| formula | symmetry | theory | net spin moment [Bohr magnetons per atom] |
|---|---|---|---|
| CrZnO2 | R-3m, No. 166 | DFT-r2SCAN | 0.6 |
| FeCo5Li2 | I4/mmm, No. 139 | MS0 | 1.4 |